- amorphous SiO2 with 4.1 OH per nm², etch step (*O)SiF3 + CH2F2(g) → *OCH2F + SiF4(g) (CH2F2 breaking the last Si-O back bond; once the site has reacted with 2 HF), at the Si that starts bonded to F at 1.56, F at 1.57, F at 1.57 and O at 1.60 Å, whose 1.60 Å bond breaks, 1.45 nm² cell: RPBE//r²SCAN+rVV10 (remark: r2SCAN+rVV10 missed its lab check on barriers; one patch of a glass that a learned potential made; one site of one small amorphous model; the surface is metastable, as it has a lower form) Ea (from the adsorbed state) 2.24 eV, transition-state energy relative to the separated reactants 2.44 eV, activation energy of the reverse reaction starting from the adsorbed products 2.14 eV, effective activation energy Ea,eff (largest rise from any state to any subsequent state, desorption included) 2.44 eV